{"compound": "ordered Hf0.5Zr0.5O2", "space_group": "P21", "system": "Pd_Hf, chemically ordered alloy, elemental reservoirs (Δμi = 0 for all species)", "method": "HSE06", "remark": "a hybrid suits this metal reservoir poorly; not checked against measurements", "defect formation energy at the valence band maximum (q = -2) [eV]": 15.93, "defect formation energy at the valence band maximum (q = -3) [eV]": 19.71, "defect formation energy at the valence band maximum (q = -4) [eV]": 24.09}